Task: estimate the HSE06-D3(BJ)//r²SCAN+rVV10 result for the ligand transfer F* + HI → I* + HF, which hands I to a top Si atom (originally bonded to 3 O and 1 F) on α-cristobalite SiO₂(101) with 4.9 F atoms per nm² (lateral cell area of 1.63 nm²) (remark: r2SCAN+rVV10 missed its lab check on barriers).
Answer: energy barrier from the adsorbed state 1.97 eV, saddle-point energy relative to the separated reactants 1.67 eV, reverse barrier from the adsorbed products 1.31 eV and max_(i<j) (Ej − Ei) along the reaction path, including desorption 1.97 eV

Task: estimate the HSE06-D3(BJ)//r²SCAN+rVV10 result for the reaction SiH2Cl2(g) → SiH2Cl* + Cl* (dissociative adsorption) at the two atoms of one dimer (bare Si and bare Si) on 2×1-reconstructed Si(001), otherwise Br-terminated (2.36 nm² slab cell) (remark: r2SCAN+rVV10 missed its lab check on barriers).
Answer: energy barrier measured from the adsorbed state 0.17 eV, ΔETS with reactants at infinite separation as reference -0.70 eV, reverse activation barrier Ea(rev) 1.69 eV and overall kinetic barrier (largest cumulative energy climb between any state and a later one) 0.17 eV

Q: What does RPBE//r²SCAN+rVV10 give for the etch step (*Ge)2SiF2 + HF(g) → (*Ge)SiF3 + *GeH (HF breaking the Si-Ge back bond; once the site has reacted with 1 F2) on F-terminated Si₀.₅Ge₀.₅(100)-(2×1) surface with one F per dimer atom (starting geometry around one Si atom: Si-F bonds of 1.58 and 1.59 Å, Si-Ge bonds of 2.37 and 2.37 Å, in a cell of 1.22 nm²) (remark: r2SCAN+rVV10 missed its lab check on barriers; one random arrangement of the alloy)?
A: The energy barrier from the adsorbed state is 1.39 eV, the saddle-point energy relative to the separated reactants is 1.31 eV and the barrier height for the reverse reaction is 1.81 eV.

Q: What does ωB97M-V//r²SCAN+rVV10 give for the reaction CH4(g) + H* → CH3* + H2(g) (exchange with a surface group; the two bonds swap partners) at a surface Si atom at a step's edge on vicinal 4H-SiC(0001̄) surface with bilayer steps and H termination (2.62 nm² slab cell) (remark: not checked against measurements)?
A: The energy barrier measured from the adsorbed state is 3.79 eV, the ΔETS with reactants at infinite separation as reference is 3.62 eV, the reverse barrier from the adsorbed products is 3.32 eV and the ΔE‡_overall, largest rise from any state to a subsequent one, desorption step included is 3.79 eV.